{"compound": "21R-SiC", "method": "PBE0", "calculated widest DOS gap near the Fermi level E_F [eV]": 3.476, "calculated highest occupied to lowest unoccupied eigenvalue gap [eV]": 3.476, "measured": "band gap 2.86 eV (21R, exciton energy gap, at 4.2 or 6 K)"}
{"compound": "K5CoSeO2", "space_group": "P4/mmm", "system": "As replacing Se (As_Se), on 1 of 4 sublattice sites", "method": "PBEsol", "calculated widest DOS gap near the Fermi level E_F [eV]": 0.958, "calculated highest occupied to lowest unoccupied eigenvalue gap [eV]": 0.000}
{"compound": "K2Hg2SO3Cl4", "space_group": "P21/m", "system": "In replacing Hg (In_Hg) (next to 2 Cl), on 1 of 4 sublattice sites", "method": "PBEsol", "calculated widest DOS gap near the Fermi level E_F [eV]": 1.315, "calculated highest occupied to lowest unoccupied eigenvalue gap [eV]": 0.000}
{"compound": "CuMoO4-III", "system": "Re replacing Cu (Re_Cu), on 1 of 4 sublattice sites", "method": "LC-ωPBE", "remark": "not the ground state; doubtful", "calculated widest DOS gap near the Fermi level E_F [eV]": 4.416}